Calculated properties

Within r2SCAN, Zn on the Co site at the Σ11 (113)[1-10] symmetric tilt grain boundary of fluorite-structured CoSi<sub>2</sub> (1.07 solute atoms per nm²) is found to have a min. Zn-Si interatomic distance, d<sub>min</sub> of 2.46 Å, a min. Zn-Co interatomic distance, d<sub>min</sub> of 2.57 Å and a normal expansion relative to the clean grain boundary of 0.07 Å.